Task: estimate the LAK on r²SCAN geometries result for an In atom (bonded to 5 O; to 4 O without the defect; 3.12 Å from the defect) at interstitial H (charge -1; as H on metal; nearest metals Zn at 1.7 Å, In at 2.2 Å, In at 2.4 Å, Zn at 3.1 Å and In at 3.1 Å) in non-crystalline In-Zn oxide of metal composition In:Zn = 5:1 (remark: such values missed their lab check, which had only other elements; a learned potential made the glass; usually not the lowest form at this charge; includes a lasting rearrangement of the glass).
Answer: quadrupole coupling C_Q of ¹¹⁵In -54 MHz